DFT results

Formula & Case & Method & Electronic density of states near the Fermi level (within about 0.2 eV) [states/eV per atom] \\
\hline
bcc molybdenum(001) surface & t_film = 4.7 Å & PBE & 2.197 \\